tricarbonyl(1,3-cyclohexadiene)ruthenium adsorbed on amorphous SiO2 with 2.1 OSiMe3 and 2.1 OH per nm², coverage 0.69 per nm², intact; r2SCAN+rVV10 (remark: one small patch, and a learned potential made the glass; the surface is metastable, as it has a lower form); Bader charge on the adsorbate (net, positive for electron loss) -0.02 e; vacuum energy level shift on adsorption 0.32 eV
CH2CCHCCH2 adsorbed on the Al-terminated θ-CuAl2(001) surface; rev-vdW-DF2; Bader charge on the adsorbate (net) -3.15 e; adsorption-induced work function change at a coverage of one adsorbate per 1.46 nm² 0.07 eV; highest harmonic vibrational frequency of the adsorbate 2959 cm⁻¹